Calculated properties

r2SCAN predicts that SrPdCu (P-6m2) has a Bader partial charge averaged over Sr sites of 1.39 e, a Bader partial charge averaged over Pd sites of -1.00 e and a Bader partial charge averaged over Cu sites of -0.39 e.
r2SCAN gives Ca2RuF8 (C2/m) a Bader partial charge averaged over Ca sites of 1.71 e, a Bader partial charge averaged over Ru sites of 2.23 e and a Bader partial charge averaged over F sites of -0.71 e.